DFT-r2SCAN gives monoclinic Ag₂CuSn (space group Pm) (biaxial ε_∥ = +2.4%, (001) plane) (remark: doubtful) a strain-induced change in total energy of 5.025 meV per atom.